Calculated properties

Al5CuMn4 [P4/mmm, #123]
functional: DFT (r2SCAN)
magnetization M: 1.08 Bohr magnetons per atom

(11-20) Ni3PtCo4 surface [R3m, #160], 5.1 Å film
functional: DFT (PBEsol)
magnetization M: 1.18 Bohr magnetons per atom